DFT results

We ran r2SCAN+rVV10 on the reaction Ru(dmbd)(CO)3 → Ru(dmbd)(CO)2* + CO* (Ru(dmbd)(CO)3 = tricarbonyl(2,3-dimethylbutadiene)ruthenium) at a full inhibitor layer of ethanol (bound by EtOH → C2H5O* + ½ H2; 5.7 per nm²) on clean ruthenium (0001) surface (1.57 nm² surface unit cell) (remark: not checked against measurements; the inhibitors move aside, over an unknown barrier) and found that its ΔE, separated reactants → adsorbed products is -1.34 eV.
We ran rev-vdW-DF2 on the loss of one I atom from adsorbed MoI₃ to the Mo(110) surface, leaving MoI₂* and I* (remark: this method puts whole depositions too far uphill; a bond is so stretched that an adsorbate may be little more than its pieces) and found that its reaction energy for separately adsorbed reactants and products is -0.34 eV.